{"formula": "monoclinic SnHfS2Se2", "sg": "Pm", "xc": "PBE+D3(BJ)", "mean spacing of the layers [Å]": 5.966}
{"formula": "monoclinic YCI", "sg": "C2/m", "xc": "PBE+D3(BJ)", "mean spacing of the layers [Å]": 10.33}
{"formula": "monoclinic ReMo2S3Se3", "sg": "Cm", "xc": "PBE+D3(BJ)", "mean spacing of the layers [Å]": 6.217}
{"formula": "monoclinic MoWS4", "sg": "Cm", "xc": "r2SCAN+D3(BJ)", "mean spacing of the layers [Å]": 6.160}